{"formula": "F-43m 3C-SiC with V impurities filling 3.12% of the Si sites (N_V = 1.5×10²¹ cm⁻³)", "case": "neutral dopants in a periodic supercell, lattice constants fixed at the undoped r2SCAN values, -42m site symmetry, without SOC", "xc": "TASK on r2SCAN geometries", "remark": "not checked against measurements; another form is close in energy, and other methods may prefer it; other states lie between the host-like edges", "calculated doping-induced band gap change between the host-like band edges [eV]": 0.105}
{"formula": "2H-WSe2:Zr (P63/mmc, [Zr] = 6.7×10²⁰ cm⁻³, 4.17% of W sites)", "case": "bulk layered compound, periodic impurities in the neutral charge state, lattice vectors from r2SCAN+rVV10 before doping, SOC off", "xc": "LAK on r2SCAN+rVV10 geometries", "remark": "the same calculation in HSE06 missed its lab check", "calculated doping-induced band gap change between the host-like band edges [eV]": -0.094}
{"formula": "MgZnO2 (Pmc2₁) containing 6.6×10²⁰ cm⁻³ Si dopants on Mg sites (Si occupancy of 3.12% of the Mg sites)", "case": "ordered alloy, neutral dopants in a periodic supercell, undoped r2SCAN lattice parameters, without SOC", "xc": "LAK on r2SCAN geometries", "remark": "the same calculation in HSE06 missed its lab check", "calculated doping-induced band gap change between the host-like band edges [eV]": -0.103}
{"formula": "AlP (F-43m) with Si on 1.56% of the Al sites (3.8×10²⁰ cm⁻³)", "case": "periodic array of neutral dopants, at the undoped r2SCAN lattice, no spin-orbit coupling", "xc": "DFT-r2SCAN", "remark": "the same calculation in HSE06 missed its lab check", "calculated doping-induced band gap change between the host-like band edges [eV]": -0.025}